Simulation summary

formula & system & functional & remark & O K-edge onset energy relative to that of the same atom in the defect-free cell [eV] & ΔE$_{centroid}$ (O K-edge XAS, relative to the same atom without the defect) [eV] \\
\hline
amorphous InGaZnO$_{4}$ cooled from the melt at 3 K/ps & O atom (of a hydroxyl; neighbours Ga at 1.84 Å (which has 4 O), In at 2.12 Å (5 O); H at 1.004 Å; 1.0 Å from the defect) at interstitial H (charge +1; as a hydroxyl; nearest metals Ga at 2.4 Å, In at 2.6 Å, Zn at 2.7 Å, Zn at 2.7 Å and Ga at 2.9 Å) & r2SCAN with a full core hole & such values missed their lab check; a learned potential made the glass & 2.74 & 1.26 \\
amorphous gallium zinc oxide with an atomic Ga:Zn ratio of 2:1 & O atom (of a hydroxyl; neighbours Ga at 1.86 Å (which has 4 O), Zn at 1.93 Å (4 O); H at 1.001 Å; 1.0 Å from the defect) at interstitial H (charge +1; as a hydroxyl; nearest metals Zn at 2.3 Å, Ga at 2.4 Å, Zn at 2.6 Å, Zn at 2.8 Å and Ga at 3.1 Å) & r2SCAN with a full core hole & such values missed their lab check; a learned potential made the glass & 1.52 & 1.18 \\
In-Ga-Zn oxide (amorphous, 1:4:1 metal atomic ratio) & O atom (neighbours Ga at 1.82 Å (which has 4 O), In at 2.17 Å (6 O), Ga at 2.24 Å (5 O); 3.92 Å from the defect) at an O vacancy (charge +2; the missing O was bonded to 2 Ga and 1 Zn; nearest metals Ga at 2.2 Å, Zn at 2.5 Å, Ga at 2.9 Å, Ga at 3.0 Å and Ga at 3.2 Å) & r2SCAN with half a core hole & such values missed their lab check; a learned potential made the glass; includes a lasting rearrangement of the glass & -1.32 & -0.30 \\
In-Ga-Zn oxide (amorphous, 2:1:1 metal atomic ratio) & O atom (of a hydroxyl; neighbours Zn at 2.06 Å (which has 4 O), In at 2.23 Å (5 O), In at 2.42 Å (6 O); H at 0.978 Å; 0.98 Å from the defect) at interstitial H (charge +1; as a hydroxyl; nearest metals Zn at 2.5 Å, In at 2.7 Å, In at 2.8 Å, In at 3.2 Å and In at 3.2 Å) & r2SCAN with half a core hole & such values missed their lab check; a learned potential made the glass & 2.06 & 1.41 \\